DFT results

| formula | system | method | remark | minimum Re–Re distance within the cluster [Å] | shortest distance to a surface N atom [Å] | total Bader charge of the cluster [e] | net spin magnetisation of the cluster by Hirshfeld partitioning [μB] | adhesion energy of the cluster to the support, without cluster relaxation energy (positive = attractive) [eV] |
|---|---|---|---|---|---|---|---|---|
| 3-atom rhenium cluster adsorbed on θ-TaN(0001) whose next N sites are all filled by NH | lowest-energy structure lying parallel to the surface | DFT (PBEsol) | an idealized termination | 2.22 | 1.99 | 1.27 | 0.3 | 4.10 |